Crystal & Case & Functional & Remark & Shortest Si–Co bond [Å] & Maximum Si–Co bond length [Å] & Smallest bonded Si–Si distance [Å] & Maximum bond distance r$_{max}$(Si–Si) [Å] & Silicon–oxygen bond distance to the adsorbate [Å] \\
\hline
adsorbate-free (111) surface of CoSi$_{2}$ with Si/Co/Si as its top three atomic layers & surface Si atom (bonded to 3 Co and 3 Si, and to O of the adsorbate; 0.2 Å below the adsorbate-free surface's top heavy atom) beside intact adsorbed CF3COOH, surface coverage 0.91 nm⁻² & r²SCAN+rVV10 & at best metastable, as a reacted form is lower & 2.25 & 2.39 & 2.49 & 2.62 & 1.91 \\